Calculated properties

According to r²SCAN-D4//PBE0-D3(BJ), the gas-phase reaction SiF3(OH) → SiF3 + OH (remark: not checked against measurements) has a bond dissociation enthalpy at 298 K of 555.9 kJ/mol.

According to ωB97M(2)//PBE0-D3(BJ), the gas-phase reaction GaMe2Cl → GaMe2 + Cl (remark: not checked against measurements) has a bond dissociation enthalpy at 298 K of 459.7 kJ/mol.

At the ωB97M-V//PBE0-D3(BJ) level, the gas-phase reaction GaCl2(NiPr2) → GaCl2 + NiPr2 (remark: not checked against measurements) shows a bond dissociation enthalpy at 298 K of 305.4 kJ/mol, a Gibbs energy of reaction at 298 K and 1 bar of 246 kJ/mol, a Gibbs energy of reaction at 500 K and 1 bar of 204 kJ/mol and a Gibbs energy of reaction at 700 K and 1 bar of 163 kJ/mol.

At the ωB97M-V//PBE0-D3(BJ) level, the gas-phase reaction InBr2 → InBr + Br (remark: not checked against measurements) shows a bond dissociation enthalpy at 298 K of 135.4 kJ/mol, a Gibbs energy of reaction at 298 K and 1 bar of 105 kJ/mol, a Gibbs energy of reaction at 500 K and 1 bar of 83 kJ/mol and a Gibbs energy of reaction at 700 K and 1 bar of 62 kJ/mol.

According to CCSD(T)//PBE0-D3(BJ), the gas-phase reaction SiHMe3 → SiMe3 + H has a bond dissociation enthalpy at 298 K of 394.9 kJ/mol.

At the r²SCAN-D4//PBE0-D3(BJ) level, the gas-phase reaction AlEt3(CO) → AlEt3 + CO (remark: this method missed its lab check) shows a bond dissociation enthalpy at 298 K of 44.0 kJ/mol.

According to PBE0-D3(BJ), the gas-phase reaction Al(NMe2)(OiPr)2 → Al(OiPr)2 + NMe2 (remark: not checked against measurements) has a bond dissociation enthalpy at 298 K of 365.6 kJ/mol and a reaction entropy at 298 K and 1 bar of 195 J/(mol K).

At the ωB97M-V//PBE0-D3(BJ) level, the gas-phase reaction Zr(hmds)(OMe)3 → Zr(OMe)3 + hmds (hmds: bis(trimethylsilyl)amido) (remark: not checked against measurements) shows a bond dissociation enthalpy at 298 K of 450.2 kJ/mol, a Gibbs energy of reaction at 298 K and 1 bar of 384 kJ/mol, a Gibbs energy of reaction at 500 K and 1 bar of 336 kJ/mol and a Gibbs energy of reaction at 700 K and 1 bar of 289 kJ/mol.

According to r²SCAN-D4//PBE0-D3(BJ), the gas-phase reaction BiPh3 → BiPh2 + Ph (remark: not checked against measurements) has a bond dissociation enthalpy at 298 K of 230.3 kJ/mol.

According to ωB97M(2)//PBE0-D3(BJ), the gas-phase reaction SbH2(NEt2) → SbH2 + NEt2 (remark: not checked against measurements) has a bond dissociation enthalpy at 298 K of 205.8 kJ/mol.

At the ωB97M(2)//PBE0-D3(BJ) level, the gas-phase reaction MoO2(iPr-amd)2 → MoO(iPr-amd)2 + O (iPr-amd: N,N'-diisopropylacetamidinato) (remark: not checked against measurements; the functionals disagree widely) shows a bond dissociation enthalpy at 298 K of 538.4 kJ/mol.

At the ωB97M-V//PBE0-D3(BJ) level, the gas-phase reaction Mn(MeCp)(CO)3 → Mn(CO)3 + MeCp (remark: not checked against measurements; unsure, as CCSD(T) disagrees; a ground state's spin is unsure) shows a bond dissociation enthalpy at 298 K of 451.3 kJ/mol, a Gibbs energy of reaction at 298 K and 1 bar of 379 kJ/mol, a Gibbs energy of reaction at 500 K and 1 bar of 329 kJ/mol and a Gibbs energy of reaction at 700 K and 1 bar of 279 kJ/mol.